DFT results

MACE-MPA-0 (machine-learned potential) gives FeCo2Pt [Pmmm] a compression modulus of 189 GPa. r2SCAN meta-GGA predicts that ordered PbS0.75Se0.25 [Pmmm, orthorhombic] has a compression modulus of 56 GPa.